DFT results

Within r2SCAN+rVV10, Ag substituting for Mg in AlB2-type MgB2 [P6/mmm] (1 in 24) (remark: doubtful) is found to have a substitutional energy of 2.18 eV. Nitrogen at the oxygen position (N_O) in Fr2VOF5 [#107] (sublattice concentration 1/4) was studied in r2SCAN meta-GGA (remark: doubtful: the run may have ended in a false, metastable or unconverged electronic or spin state), where its substitutional energy equals 5.58 eV. Bromine at the chlorine position (Br_Cl) (3-fold site) in CsBeCl3 [#12] (sublattice concentration 1/18) was studied in HSE06 hybrid DFT, where its substitutional energy equals 0.49 eV. Within HSE06 hybrid DFT, Fe substituting for Au in A15 V3Au [Pm-3n] (1 in 8) is found to have a substitutional energy of 0.64 eV. Within PET-OMat-S (machine-learned potential), zinc at the indium position (Zn_In) in InGa3P4 [#38] (sublattice concentration 1/4) is found to have a substitutional energy of 0.00 eV. Germanium at the gallium position (Ge_Ga) (next to 1 P and 3 Sb) in Ga8P3As2Sb3 [#156] (sublattice concentration 1/24) was studied in r2SCAN meta-GGA, where its substitutional energy equals 1.32 eV. Within MACE-MPA-0 (machine-learned potential), germanium at the aluminum position (Ge_Al) in WZnAl2 [#139] (sublattice concentration 1/18) is found to have a substitutional energy of 0.48 eV. Within HSE06 hybrid DFT, Zr substituting for Ti in TiCuAl5 [R3m] (1 in 4) is found to have a substitutional energy of 0.12 eV. Within DFT (PBEsol), tantalum at the scandium position (Ta_Sc) in B1 scandium monoselenide (sublattice concentration 1/16) (remark: doubtful) is found to have a substitutional energy of 3.38 eV. Within r2SCAN+SOC, Bi substituting for Hf in ScHfN2 [P4/mmm] (1 in 8) (remark: doubtful: it includes the strain energy of another functional's geometry) is found to have a substitutional energy of 8.14 eV. Within HSE06 hybrid DFT, phosphorus at the sulfur position (P_S) (site 1 of 3) in Zn2SSe [#25] (sublattice concentration 1/6) (remark: doubtful: it includes the strain energy of another functional's geometry) is found to have a substitutional energy of 2.85 eV. Within r2SCAN meta-GGA, hafnium at the zirconium position (Hf_Zr) (6-fold site) in Zr3AlN2 [#194] (sublattice concentration 1/24) (remark: doubtful) is found to have a substitutional energy of 0.02 eV.